{"compound": "cubic pyrochlore Ca2Ta2O7", "system": "p-type conduction", "method": "HSE06+SOC", "Seebeck coefficient α for a doping density of 1e+18/cm³ at 900 K [uV/K]": 818, "Seebeck coefficient α for a doping density of 1e+19/cm³ at 900 K [uV/K]": 620, "Seebeck coefficient α for a doping density of 1e+20/cm³ at 900 K [uV/K]": 422, "Seebeck coefficient α for a doping density of 1e+21/cm³ at 900 K [uV/K]": 224}
{"compound": "Fe2P-type Pd2Si", "system": "p-type conduction", "method": "r2SCAN+SOC", "remark": "The undoped crystal's own electrons and holes change the coefficient by 10 μV/K or more up to 10²¹ per cm³ at 300 K, up to 10²¹ at 600 K and up to 10²¹ at 900 K, and the second set's often at heavier doping and lower temperature too. Those values hang on the overlap, and on giving electrons and holes the same relaxation time. HSE06 gives these bands no gap", "Seebeck coefficient α for a doping density of 1e+18/cm³ at 900 K [uV/K]": 16, "Seebeck coefficient α for a doping density of 1e+19/cm³ at 900 K [uV/K]": 16, "Seebeck coefficient α for a doping density of 1e+20/cm³ at 900 K [uV/K]": 15, "Seebeck coefficient α for a doping density of 1e+21/cm³ at 900 K [uV/K]": 15}
{"compound": "AgAsF6", "space_group": "R-3, no. 148", "system": "p-type conduction", "method": "r2SCAN+SOC", "remark": "The holes are so heavy that they may hop rather than move in bands, which the calculation assumes", "Seebeck coefficient α for a doping density of 1e+18/cm³ at 900 K [uV/K]": 904, "Seebeck coefficient α for a doping density of 1e+19/cm³ at 900 K [uV/K]": 706, "Seebeck coefficient α for a doping density of 1e+20/cm³ at 900 K [uV/K]": 507, "Seebeck coefficient α for a doping density of 1e+21/cm³ at 900 K [uV/K]": 306}
{"compound": "Sn2Te5", "space_group": "C2/m, no. 12", "system": "p-type conduction", "method": "HSE06+SOC", "Seebeck coefficient α for a doping density of 1e+18/cm³ at 900 K [uV/K]": 126, "Seebeck coefficient α for a doping density of 1e+19/cm³ at 900 K [uV/K]": 234, "Seebeck coefficient α for a doping density of 1e+20/cm³ at 900 K [uV/K]": 133, "Seebeck coefficient α for a doping density of 1e+21/cm³ at 900 K [uV/K]": 92}
{"compound": "KAgSe", "space_group": "P4/nmm, no. 129", "system": "electrons in the conduction band", "method": "r2SCAN+SOC", "remark": "The undoped crystal's own electrons and holes change the coefficient by 10 μV/K or more up to 10¹⁸ per cm³ at 900 K, and the second set's often at heavier doping and lower temperature too. Those values hang on the gap, and on giving electrons and holes the same relaxation time. r2SCAN usually makes a gap too narrow. HSE06 gives these bands a gap of 1.34 eV", "Seebeck coefficient α for a doping density of 1e+18/cm³ at 900 K [uV/K]": -421, "Seebeck coefficient α for a doping density of 1e+19/cm³ at 900 K [uV/K]": -244, "Seebeck coefficient α for a doping density of 1e+20/cm³ at 900 K [uV/K]": -94}
{"compound": "cubic CsCdCl3", "space_group": "Pm-3m", "system": "holes", "method": "r2SCAN+SOC", "Seebeck coefficient α for a doping density of 1e+18/cm³ at 900 K [uV/K]": 765, "Seebeck coefficient α for a doping density of 1e+19/cm³ at 900 K [uV/K]": 567, "Seebeck coefficient α for a doping density of 1e+20/cm³ at 900 K [uV/K]": 369, "Seebeck coefficient α for a doping density of 1e+21/cm³ at 900 K [uV/K]": 180}
{"compound": "La5O2NS4", "space_group": "C2/m, no. 12", "system": "p-type conduction", "method": "r2SCAN+SOC", "Seebeck coefficient α for a doping density of 1e+18/cm³ at 900 K [uV/K]": 664, "Seebeck coefficient α for a doping density of 1e+19/cm³ at 900 K [uV/K]": 466, "Seebeck coefficient α for a doping density of 1e+20/cm³ at 900 K [uV/K]": 265, "Seebeck coefficient α for a doping density of 1e+21/cm³ at 900 K [uV/K]": 50}
{"compound": "filled skutterudite ThFe4P12", "system": "p-type conduction", "method": "r2SCAN+SOC", "remark": "The undoped crystal's own electrons and holes change the coefficient by 10 μV/K or more up to 10¹⁸ per cm³ at 900 K, and the second set's often at heavier doping and lower temperature too. Those values hang on the gap, and on giving electrons and holes the same relaxation time. r2SCAN usually makes a gap too narrow. HSE06 gives these bands a gap of 1.05 eV", "Seebeck coefficient α for a doping density of 1e+18/cm³ at 900 K [uV/K]": 324, "Seebeck coefficient α for a doping density of 1e+19/cm³ at 900 K [uV/K]": 316, "Seebeck coefficient α for a doping density of 1e+20/cm³ at 900 K [uV/K]": 163, "Seebeck coefficient α for a doping density of 1e+21/cm³ at 900 K [uV/K]": 79}
{"compound": "InOBr", "space_group": "Pmmn", "system": "electrons", "method": "r2SCAN+SOC", "Seebeck coefficient α for a doping density of 1e+18/cm³ at 900 K [uV/K]": -479, "Seebeck coefficient α for a doping density of 1e+19/cm³ at 900 K [uV/K]": -284, "Seebeck coefficient α for a doping density of 1e+20/cm³ at 900 K [uV/K]": -116}
{"compound": "covellite CuS", "space_group": "P63/mmc, no. 194", "system": "p-type conduction", "method": "r2SCAN+SOC", "remark": "The undoped crystal's own electrons and holes change the coefficient by 10 μV/K or more up to 10²¹ per cm³ at 300 K, up to 10²¹ at 600 K and up to 10²¹ at 900 K, and the second set's often at heavier doping and lower temperature too. Those values hang on the overlap, and on giving electrons and holes the same relaxation time. r2SCAN can close a real gap. HSE06 gives these bands no gap", "Seebeck coefficient α for a doping density of 1e+18/cm³ at 900 K [uV/K]": 24, "Seebeck coefficient α for a doping density of 1e+19/cm³ at 900 K [uV/K]": 24, "Seebeck coefficient α for a doping density of 1e+20/cm³ at 900 K [uV/K]": 24, "Seebeck coefficient α for a doping density of 1e+21/cm³ at 900 K [uV/K]": 21}
{"compound": "Li8SnO6", "space_group": "R-3, no. 148", "system": "p-type conduction", "method": "r2SCAN+SOC", "Seebeck coefficient α for a doping density of 1e+18/cm³ at 900 K [uV/K]": 899, "Seebeck coefficient α for a doping density of 1e+19/cm³ at 900 K [uV/K]": 701, "Seebeck coefficient α for a doping density of 1e+20/cm³ at 900 K [uV/K]": 503, "Seebeck coefficient α for a doping density of 1e+21/cm³ at 900 K [uV/K]": 305}
{"compound": "LaYCu2O2Te2", "space_group": "P4mm", "system": "electrons", "method": "HSE06+SOC", "Seebeck coefficient α for a doping density of 1e+18/cm³ at 900 K [uV/K]": -658, "Seebeck coefficient α for a doping density of 1e+19/cm³ at 900 K [uV/K]": -460, "Seebeck coefficient α for a doping density of 1e+20/cm³ at 900 K [uV/K]": -264, "Seebeck coefficient α for a doping density of 1e+21/cm³ at 900 K [uV/K]": -108}
{"compound": "AuTe2Cl", "space_group": "Cmcm, no. 63", "system": "electrons in the conduction band", "method": "r2SCAN+SOC", "remark": "The undoped crystal's own electrons and holes change the coefficient by 10 μV/K or more up to 10²⁰ per cm³ at 300 K, up to 10²¹ at 600 K and up to 10²¹ at 900 K, and the second set's often at heavier doping and lower temperature too. Those values hang on the overlap, and on giving electrons and holes the same relaxation time. r2SCAN can close a real gap. HSE06 gives these bands no gap", "Seebeck coefficient α for a doping density of 1e+18/cm³ at 900 K [uV/K]": -9, "Seebeck coefficient α for a doping density of 1e+19/cm³ at 900 K [uV/K]": -11, "Seebeck coefficient α for a doping density of 1e+20/cm³ at 900 K [uV/K]": -28, "Seebeck coefficient α for a doping density of 1e+21/cm³ at 900 K [uV/K]": -102}
{"compound": "Ga7Te10", "space_group": "R32, no. 155", "system": "electrons in the conduction band", "method": "HSE06 hybrid DFT", "Seebeck coefficient α for a doping density of 1e+18/cm³ at 900 K [uV/K]": -724, "Seebeck coefficient α for a doping density of 1e+19/cm³ at 900 K [uV/K]": -527, "Seebeck coefficient α for a doping density of 1e+20/cm³ at 900 K [uV/K]": -329, "Seebeck coefficient α for a doping density of 1e+21/cm³ at 900 K [uV/K]": -130}
{"compound": "CaMo2O7", "space_group": "P21, no. 4", "system": "electrons in the conduction band", "method": "HSE06+SOC", "remark": "The electrons are so heavy that they may hop rather than move in bands, which the calculation assumes", "Seebeck coefficient α for a doping density of 1e+18/cm³ at 900 K [uV/K]": -816, "Seebeck coefficient α for a doping density of 1e+19/cm³ at 900 K [uV/K]": -617, "Seebeck coefficient α for a doping density of 1e+20/cm³ at 900 K [uV/K]": -419, "Seebeck coefficient α for a doping density of 1e+21/cm³ at 900 K [uV/K]": -218}
{"compound": "LiC5H3O2N4·2H2O", "space_group": "P1", "system": "electrons", "method": "HSE06+SOC", "Seebeck coefficient α for a doping density of 1e+18/cm³ at 900 K [uV/K]": -730, "Seebeck coefficient α for a doping density of 1e+19/cm³ at 900 K [uV/K]": -532, "Seebeck coefficient α for a doping density of 1e+20/cm³ at 900 K [uV/K]": -334, "Seebeck coefficient α for a doping density of 1e+21/cm³ at 900 K [uV/K]": -140}
{"compound": "GeP2Se6", "space_group": "R3, no. 146", "system": "electrons in the conduction band", "method": "HSE06+SOC", "Seebeck coefficient α for a doping density of 1e+18/cm³ at 900 K [uV/K]": -493, "Seebeck coefficient α for a doping density of 1e+19/cm³ at 900 K [uV/K]": -334, "Seebeck coefficient α for a doping density of 1e+20/cm³ at 900 K [uV/K]": -191, "Seebeck coefficient α for a doping density of 1e+21/cm³ at 900 K [uV/K]": -105}
{"compound": "ordered Ba2AuAs0.5P0.5", "space_group": "P2/m, no. 10", "system": "electrons in the conduction band", "method": "r2SCAN+SOC", "remark": "The undoped crystal's own electrons and holes change the coefficient by 10 μV/K or more up to 10¹⁸ per cm³ at 600 K and up to 10¹⁹ at 900 K, and the second set's often at heavier doping and lower temperature too. Those values hang on the gap, and on giving electrons and holes the same relaxation time. r2SCAN usually makes a gap too narrow. HSE06 gives these bands a gap of 0.93 eV", "Seebeck coefficient α for a doping density of 1e+18/cm³ at 900 K [uV/K]": -397, "Seebeck coefficient α for a doping density of 1e+19/cm³ at 900 K [uV/K]": -376, "Seebeck coefficient α for a doping density of 1e+20/cm³ at 900 K [uV/K]": -224, "Seebeck coefficient α for a doping density of 1e+21/cm³ at 900 K [uV/K]": -80}
{"compound": "K2Cu2ThS4", "space_group": "C2/m, no. 12", "system": "electrons in the conduction band", "method": "HSE06+SOC", "Seebeck coefficient α for a doping density of 1e+18/cm³ at 900 K [uV/K]": -652, "Seebeck coefficient α for a doping density of 1e+19/cm³ at 900 K [uV/K]": -453, "Seebeck coefficient α for a doping density of 1e+20/cm³ at 900 K [uV/K]": -256, "Seebeck coefficient α for a doping density of 1e+21/cm³ at 900 K [uV/K]": -74}
{"compound": "La2BiInO7", "space_group": "Imma, no. 74", "system": "p-type conduction", "method": "HSE06+SOC", "Seebeck coefficient α for a doping density of 1e+18/cm³ at 900 K [uV/K]": 692, "Seebeck coefficient α for a doping density of 1e+19/cm³ at 900 K [uV/K]": 494, "Seebeck coefficient α for a doping density of 1e+20/cm³ at 900 K [uV/K]": 298, "Seebeck coefficient α for a doping density of 1e+21/cm³ at 900 K [uV/K]": 114}
{"compound": "CdSnGeAsP", "space_group": "P1, no. 1", "system": "p-type conduction", "method": "HSE06+SOC", "Seebeck coefficient α for a doping density of 1e+18/cm³ at 900 K [uV/K]": -45, "Seebeck coefficient α for a doping density of 1e+19/cm³ at 900 K [uV/K]": -20, "Seebeck coefficient α for a doping density of 1e+20/cm³ at 900 K [uV/K]": 137, "Seebeck coefficient α for a doping density of 1e+21/cm³ at 900 K [uV/K]": 84}
{"compound": "ordered Mg0.75Hg0.25O", "space_group": "Cmmm, no. 65", "system": "p-type conduction", "method": "HSE06+SOC", "Seebeck coefficient α for a doping density of 1e+18/cm³ at 900 K [uV/K]": 742, "Seebeck coefficient α for a doping density of 1e+19/cm³ at 900 K [uV/K]": 544, "Seebeck coefficient α for a doping density of 1e+20/cm³ at 900 K [uV/K]": 347, "Seebeck coefficient α for a doping density of 1e+21/cm³ at 900 K [uV/K]": 166}
{"compound": "SrZn2Sb2", "space_group": "P-3m1, no. 164", "system": "p-type conduction", "method": "r2SCAN+SOC", "remark": "The undoped crystal's own electrons and holes change the coefficient by 10 μV/K or more up to 10²⁰ per cm³ at 300 K, up to 10²⁰ at 600 K and up to 10²⁰ at 900 K, and the second set's often at heavier doping and lower temperature too. Those values, of which some even have their sign reversed, hang on the overlap, and on giving electrons and holes the same relaxation time. r2SCAN can close a real gap. HSE06 gives these bands a gap of 0.13 eV", "Seebeck coefficient α for a doping density of 1e+18/cm³ at 900 K [uV/K]": -43, "Seebeck coefficient α for a doping density of 1e+19/cm³ at 900 K [uV/K]": -35, "Seebeck coefficient α for a doping density of 1e+20/cm³ at 900 K [uV/K]": 43, "Seebeck coefficient α for a doping density of 1e+21/cm³ at 900 K [uV/K]": 55}
{"compound": "TaSbO4", "space_group": "Pnna", "system": "electrons", "method": "HSE06+SOC", "Seebeck coefficient α for a doping density of 1e+18/cm³ at 900 K [uV/K]": -776, "Seebeck coefficient α for a doping density of 1e+19/cm³ at 900 K [uV/K]": -578, "Seebeck coefficient α for a doping density of 1e+20/cm³ at 900 K [uV/K]": -380, "Seebeck coefficient α for a doping density of 1e+21/cm³ at 900 K [uV/K]": -188}
{"compound": "GaV3O9", "space_group": "C2/c, no. 15", "system": "electrons in the conduction band", "method": "HSE06+SOC", "Seebeck coefficient α for a doping density of 1e+18/cm³ at 900 K [uV/K]": -771, "Seebeck coefficient α for a doping density of 1e+19/cm³ at 900 K [uV/K]": -573, "Seebeck coefficient α for a doping density of 1e+20/cm³ at 900 K [uV/K]": -374, "Seebeck coefficient α for a doping density of 1e+21/cm³ at 900 K [uV/K]": -176}
{"compound": "NaNiIO6", "space_group": "P312, no. 149", "system": "electrons in the conduction band", "method": "r2SCAN+SOC", "Seebeck coefficient α for a doping density of 1e+18/cm³ at 900 K [uV/K]": -831, "Seebeck coefficient α for a doping density of 1e+19/cm³ at 900 K [uV/K]": -636, "Seebeck coefficient α for a doping density of 1e+20/cm³ at 900 K [uV/K]": -437, "Seebeck coefficient α for a doping density of 1e+21/cm³ at 900 K [uV/K]": -239}
{"compound": "Na3Ir(NO2)6", "space_group": "R-3m, no. 166", "system": "p-type conduction", "method": "HSE06+SOC", "Seebeck coefficient α for a doping density of 1e+18/cm³ at 900 K [uV/K]": 800, "Seebeck coefficient α for a doping density of 1e+19/cm³ at 900 K [uV/K]": 602, "Seebeck coefficient α for a doping density of 1e+20/cm³ at 900 K [uV/K]": 403, "Seebeck coefficient α for a doping density of 1e+21/cm³ at 900 K [uV/K]": 202}
{"compound": "Ca4P6N12S", "space_group": "I-43m, no. 217", "system": "electrons in the conduction band", "method": "HSE06+SOC", "Seebeck coefficient α for a doping density of 1e+18/cm³ at 900 K [uV/K]": -579, "Seebeck coefficient α for a doping density of 1e+19/cm³ at 900 K [uV/K]": -382, "Seebeck coefficient α for a doping density of 1e+20/cm³ at 900 K [uV/K]": -201, "Seebeck coefficient α for a doping density of 1e+21/cm³ at 900 K [uV/K]": -72}
{"compound": "Ta2NiSe7", "space_group": "C2/m, no. 12", "system": "p-type conduction", "method": "r2SCAN+SOC", "remark": "The undoped crystal's own electrons and holes change the coefficient by 10 μV/K or more up to 10²⁰ per cm³ at 300 K, up to 10²¹ at 600 K and up to 10²¹ at 900 K, and the second set's often at heavier doping and lower temperature too. Those values, of which some even have their sign reversed, hang on the overlap, and on giving electrons and holes the same relaxation time. r2SCAN can close a real gap. HSE06 gives these bands no gap", "Seebeck coefficient α for a doping density of 1e+18/cm³ at 900 K [uV/K]": 5, "Seebeck coefficient α for a doping density of 1e+19/cm³ at 900 K [uV/K]": 6, "Seebeck coefficient α for a doping density of 1e+20/cm³ at 900 K [uV/K]": 11, "Seebeck coefficient α for a doping density of 1e+21/cm³ at 900 K [uV/K]": 48}
{"compound": "LaMoN3", "space_group": "C2/c, no. 15", "system": "electrons in the conduction band", "method": "r2SCAN+SOC", "Seebeck coefficient α for a doping density of 1e+18/cm³ at 900 K [uV/K]": -794, "Seebeck coefficient α for a doping density of 1e+19/cm³ at 900 K [uV/K]": -596, "Seebeck coefficient α for a doping density of 1e+20/cm³ at 900 K [uV/K]": -397, "Seebeck coefficient α for a doping density of 1e+21/cm³ at 900 K [uV/K]": -201}
{"compound": "InMoO4F", "space_group": "C2/m", "system": "electrons", "method": "r2SCAN+SOC", "Seebeck coefficient α for a doping density of 1e+18/cm³ at 900 K [uV/K]": -776, "Seebeck coefficient α for a doping density of 1e+19/cm³ at 900 K [uV/K]": -578, "Seebeck coefficient α for a doping density of 1e+20/cm³ at 900 K [uV/K]": -379, "Seebeck coefficient α for a doping density of 1e+21/cm³ at 900 K [uV/K]": -177}
{"compound": "Ba2YGeS5", "space_group": "Cmc21, no. 36", "system": "p-type conduction", "method": "r2SCAN+SOC", "remark": "The undoped crystal's own electrons and holes change the coefficient by 10 μV/K or more up to 10²¹ per cm³ at 300 K, up to 10²¹ at 600 K and up to 10²¹ at 900 K, and the second set's often at heavier doping and lower temperature too. Those values, of which some even have their sign reversed, hang on the overlap, and on giving electrons and holes the same relaxation time. r2SCAN can close a real gap. HSE06 gives these bands no gap", "Seebeck coefficient α for a doping density of 1e+18/cm³ at 900 K [uV/K]": 0, "Seebeck coefficient α for a doping density of 1e+19/cm³ at 900 K [uV/K]": 0, "Seebeck coefficient α for a doping density of 1e+20/cm³ at 900 K [uV/K]": 0, "Seebeck coefficient α for a doping density of 1e+21/cm³ at 900 K [uV/K]": -6}